first intermediate in the aqueous cleavage of the Si-Si bond of SiH3-SiH3 (a cluster model of silicon) by NH3, 3 further explicit waters, etchant at 1 mol/L, direct path with no adduct; at this point: with the bond broken and a new group on the center by B3LYP-D4/C-PCM → distance between the central Si and the leaving Si 4.016 Å, d(Si–N) of the new bond 1.825 Å, angle between the newly formed bond and the leaving-group bond 93 deg
the intermediate in the aqueous cleavage of the Si-Si bond of SiF-Si at a corner of a ten-atom cage cut from silicon and capped with H, as on a (111) face (a cluster model of silicon) by OH⁻ with N(CH3)4⁺, 3 further explicit waters, etchant at 1 mol/L, its parts already together, associative path; at this point: adduct by B3LYP-D4/C-PCM → distance between the central Si and the leaving Si 2.360 Å, d(Si–O) of the new bond 1.719 Å, angle between the newly formed bond and the leaving-group bond 119 deg